Crystal & Space group & System & Functional & Remark & Result \\
\hline
TaC & Fm-3m, #225 & chlorine hopping between interstitial positions, stable configuration: substitutional Cl on the C sublattice plus the ejected C atom & r2SCAN meta-GGA & not checked against measurements; the small cell strains the interstitial, raising its energy; the small cell strains the saddle, raising its energy; a lower path may have been missed & migration energy for three-dimensional diffusion excluding zero-point energy 3.65 eV; E$_{m}$ (3D diffusion, with ZPE) 3.65 eV \\
SiO$_{2}$ (amorphous, Si-CH$_{3}$ coverage 4.1 nm⁻²) & - & etch step (*O)3Si(CH3) + HF(g) + H2O(g) → (*O)2SiF(CH3) + *OH + H2O(g) (HF breaking the Si-O back bond, with H2O as the proton's relay), Si center with bond distances of 1.62, 1.64 and 1.67 Å to O and 1.85 Å to C before reaction, 1.62 Å bond cleaved, 1.45 nm² simulation cell & r2SCAN+rVV10 & this method missed its lab check on barriers; a better way to the gas may need less; may include the release of crowding strain; one patch of a glass that a learned potential made; one site of one small amorphous model & overall E$_{a}$ (max. rise from any state to a later one, incl. desorption) 0.88 eV \\
TiSi2 & Cmcm & Si vacancy, the 4c Si site whose nearest neighbor is Si at 2.51 Å & PBEsol + defect scattering theory & not checked against measurements & orientationally averaged specific residual resistivity (dilute limit) 39.1 μΩ cm per at.% \\
hydrolysis of Si(OSiH$_{3}$)(NH$_{2}$)$_{2}$-NHSiH$_{3}$ (a SiON cluster model) at the Si-N bond by liquid water & - & neat H₂O, associative path, 3 added explicit H₂O & ωB97M-V/SMD//B3LYP-D4 & this method missed its lab check; ωB97M-V's Si-N barriers are far below those from measured etch rates & gas-phase electronic contribution to the activation free energy at 25 °C 34.1 kJ/mol; continuum solvation contribution to the Gibbs energy of activation at 25 °C -0.7 kJ/mol; ΔZPE term of the free-energy barrier ΔG‡ at 25 °C 3.1 kJ/mol; thermal enthalpy contribution to ΔG‡ at 25 °C -1.5 kJ/mol; -TΔS term in the Gibbs free energy barrier at 25 °C 48.7 kJ/mol \\
the gas-phase reaction BH2N(C(CH3)(NCH(CH3)2))(CH(CH3)2) → BH2N(C(CH3)(NCH(CH3)2))(CHCH3) + CH3 & - & - & optB88-vdW//PBE0-D3(BJ) & not checked against measurements & reaction enthalpy at 298 K 295.4 kJ/mol \\
AlMe2Cl adsorbed on Cu(100), with half a layer of Cl in fourfold hollows (c(2×2)) & - & intact molecule, surface coverage 0.99 nm^-2 & r2SCAN+rVV10 & - & net Bader charge of the adsorbate 0.02 e; work function change upon adsorption 0.37 eV \\
[In(H$_{2}$NSO$_{3}$)(H$_{2}$O)$_{5}$]²⁺ in aqueous solution & - & octahedral, singlet, ligand bound by 1 amide N; ligand, in any protonation state: sulfamate & ωB97M-V/SMD//B3LYP-D4 with no outer waters & - & IAO-derived charge on the indium atom 1.71 e; IAO charge on the H$_{2}$NSO$_{3}$ ligand -0.60 e; average net charge per water ligand from IAO population analysis 0.18 e; IAO charge on the most positive H 0.450 e \\
SiO$_{2}$/Si(001) stack (structure 3) & - & regular Si-Si bond with added H (charge +1; 1.1 Å into the Si from the interface; nearest its centre are Si at 0.8 Å, H at 1.4 Å and Si at 1.8 Å) in a stack & PBEsol on HSE06 geometries & atoms' shifts narrowly missed their lab check; one small model of the interface; the named bond stays whole, and another breaks & defect-induced initial-state Si 2p binding-energy shift for one atom 3.6 Å from the defect center (2nd highest value among 3 site types at that distance) 0.36 eV; initial-state contribution to the defect-induced Si 2p binding-energy shift ΔE$_{B}$ of an individual atom 3.6 Å from the defect center (algebraically largest of 3 distinct shifts at that distance) 1.58 eV; initial-state contribution to the defect-induced O 1s binding-energy shift of an atom 4.0 Å from the defect's center 0.38 eV; initial-state contribution to the defect-induced Si 2p binding-energy shift of an atom 4.1 Å from the defect's center 0.23 eV; initial-state contribution to the defect-induced Si 2p binding-energy shift of an atom 4.2 Å from the defect's center 0.38 eV; initial-state contribution to the defect-induced Si 2p binding-energy shift of an atom 4.7 Å from the defect's center 0.27 eV \\
phosphorus at the Σ5 [001](210) symmetrical tilt grain boundary in fcc iridium & - & Ir-site substitution, solute areal density 1.21 nm⁻² & PBEsol + Landauer transport & the same calculation in r2SCAN missed its lab check on pure metals' clean boundaries; may not be converged & impurity-induced excess boundary resistance (resistance × area) 0.102 fΩ m²; specific resistance 0.550 fΩ m²; ⟨R⟩, average electron reflection probability 53.2 %; Landauer conductance per unit area 0.9675 ×10¹⁵ S/m² \\
free-standing monolayer h-BN with a single B vacancy & - & laterally periodic 71-atom layer & r2SCAN+rVV10 & - & HOMO energy relative to the vacuum level -6.07 eV; E$_{LUMO}$ − E$_{vac}$ -4.80 eV \\
diamond cubic Si & Fd-3m & Au on Si's site next to interstitial O, charge 0, Cs symmetry, local vibrational mode: the 2nd highest of 2, mostly of atoms other than the defect's O & r2SCAN meta-GGA & - & harmonic ¹⁶O → ¹⁸O isotope shift for the defect O atom -1.3 cm⁻¹ \\
F dopant at the O site of amorphous In-Ga-O with cation ratio In:Ga = 1:2 & - & net charge +1, twofold-coordinated fluoride, Ga–F = 1.90 Å, In–F = 2.23 Å & r2SCAN meta-GGA & a learned potential made the glass & maximum harmonic wavenumber ν̃_max of the defect atoms, host held fixed 440 cm⁻¹; atoms-in-molecules (AIM) charge on that fluorine atom -0.80 e \\
wurtzite GaN containing 8.33 at.% gadolinium relative to total cations & - & (0001) layer biaxially strained by +1%, one quasi-random Ga$_{44}$Gd$_{4}$N$_{48}$ structure, one polar domain & DFT (PBEsol) & the same calculation in r2SCAN+rVV10 missed its lab check & d$_{33}$,eff of a clamped film along the film normal 3.95 pm/V \\
samarium-doped tetragonal ZrO$_{2}$ (space group P42/nmc) with Sm on 6.25% of its cation sites and compensating vacancies on 1.56% of its O sites & - & fully relaxed, single Zr$_{30}$Sm$_{2}$O$_{63}$ SQS & HSE06 hybrid DFT & not checked against measurements & orientationally averaged ε$_{∞}$ 4.69 \\
InGaZnO$_{4}$ in the amorphous phase & - & Zn atom (neighbours O at 1.91, 2.03, 2.03 and 2.10 Å; H at 1.78 Å; nearest metal Zn at 2.93 Å; 1.78 Å from the defect) at interstitial H (charge 0; as H on metal; nearest metals Zn at 1.8 Å, Zn at 2.7 Å, Ga at 3.0 Å, Ga at 3.3 Å and Ga at 3.3 Å) & HSE06 on r2SCAN geometries & a learned potential made the glass; the isotropic part lacks core polarization; this form is never the stable one in HSE06 & isotropic value of the ⁶⁷Zn hyperfine A tensor -25.1 MHz; principal ⁶⁷Zn hyperfine coupling constant of smallest magnitude -5.1 MHz; intermediate-magnitude principal component of the zinc-67 hyperfine interaction -31.7 MHz; ⁶⁷Zn hyperfine principal value (largest in magnitude) -38.4 MHz \\
the gas-phase insertion SiHCl3 + SiF2 → SiHCl2SiClF2 & - & - & PBE0-D3(BJ)//ωB97X-D3(BJ) & - & enthalpy of reaction at 298 K -141.3 kJ/mol \\
Al$_{3}$Pt$_{2}$ & P-3m1, #164 & J ⟂ [-12-10] within the (10-11) surface plane, single crystal, Fuchs-Sondheimer-type diffuse surfaces with p = 0 & r2SCAN + a Boltzmann size-effect model & not checked against measurements; its bulk resistivity comes from a calculation that missed its lab check & ρ$_{film}$ (5 nm, 295 K) 32.4 uOhm cm; ρ$_{film}$ (10 nm, 295 K) 21.1 uOhm cm; ρ$_{film}$ (20 nm, 295 K) 14.8 uOhm cm \\
Sr-site-substituted SrTiO$_{3}$ in the perovskite structure (4 Ca per 8 f.u.) & - & single SQS, (111) film under 0% biaxial strain, space group P1, pseudocubic axes a ≤ b ≤ c & PBEsol on r2SCAN+rVV10 geometries & not checked against measurements & a-axis Born effective charge averaged over the Sr atoms 2.48 e; bb component of the Born effective charge tensor averaged over Sr sites 2.54 e; mean Born effective charge Z*$_{cc}$ of Sr 2.65 e; a-axis Born effective charge averaged over the Ca atoms 2.58 e; bb component of the Born effective charge tensor averaged over Ca sites 2.53 e; mean Born effective charge Z*$_{cc}$ of Ca 2.47 e \\
the gas-phase reaction SiMe(NMe2)3 + H2O → SiMe(NMe2)2(OH) + HNMe2 & - & - & PBE0-D3(BJ) & not checked against measurements & reaction enthalpy at 298 K -40.6 kJ/mol; ΔS of reaction at T = 298 K and p = 1 bar 28 J/(mol K) \\
gaseous SiCl3SiClSiCl3 & - & - & ωB97M-V//ωB97X-D3(BJ) & not checked against measurements & adiabatic electron affinity E$_{ea}$ 3.58 eV \\
amorphous In-Ga-Zn oxide (In:Ga:Zn = 1:2:1) & - & Ga atom (bonded to 5 O at 1.82 to 2.10 Å), defect-free, quenched sample 1 & HSE06 on r2SCAN geometries & such values missed their lab check; a learned potential made the glass & ⁷¹Ga quadrupole coupling constant (C_Q) -19.6 MHz \\
clean In$_{2}$O$_{3}$(111), bixbyite (D5_3) structure & - & ligand transfer O* + Hacac → O-H* + acac*, which hands acac to a top In atom (originally bonded to 5 O), 1.78 nm^2 surface supercell & transition-state theory on HSE06-D3(BJ)//r2SCAN+rVV10 & not checked against measurements & log10 of the surface reaction rate constant in s⁻¹ at 150 °C, from the adsorbed state 11.1; log10 of the surface reaction rate constant in s⁻¹ at 250 °C, from the adsorbed state 11.5; log10 of the surface reaction rate constant in s⁻¹ at 350 °C, from the adsorbed state 11.7 \\
gas-phase reaction between ScCl$_{3}$ and SiF$_{2}$ yielding the insertion product Sc(SiClF$_{2}$)Cl$_{2}$ & - & - & collision-limit rate theory on r2SCAN-D4//ωB97X-D3(BJ) & the same calculation in ωB97M-V missed its lab check on rates; no saddle was found, and the real rate may be far lower; one step's saddle wasn't found in DFT; may be far slower at low pressure; the bond is only partly broken in the product & log10 of an upper limit on the rate constant (cm³ molecule⁻¹ s⁻¹) at 100 °C in the high-pressure limit -9.5; log10 of an upper limit on the rate constant (cm³ molecule⁻¹ s⁻¹) at 200 °C in the high-pressure limit -9.4; log10 of an upper limit on the rate constant (cm³ molecule⁻¹ s⁻¹) at 300 °C in the high-pressure limit -9.4; log10 of an upper limit on the rate constant (cm³ molecule⁻¹ s⁻¹) at 400 °C in the high-pressure limit -9.4 \\
Cl atom elimination from BHFCl upon gas-phase electron capture to leave the BHF⁻ anion & - & - & r2SCAN-D4//ωB97X-D3(BJ) & not checked against measurements & reaction threshold energy from thermochemistry at 0 K 5.10 eV \\